a-InGaZnO4 cooled at a rate of 3 × 10¹² K/s, H atom (neighbours Ga at 1.72 Å (which has 5 O), Zn at 1.78 Å (4 O); nearest O at 2.40 and 2.54 Å) at interstitial H (charge -1; as H on metal; nearest metals Ga at 1.7 Å, Zn at 1.8 Å, Ga at 2.5 Å, In at 2.9 Å and In at 3.2 Å) by LAK on r2SCAN geometries (remark: such values missed their lab check, which had only other elements; a learned potential made the glass; usually not the lowest form at this charge) -> quadrupole coupling C_Q of ²H 0.072 MHz, field-gradient asymmetry η 0.11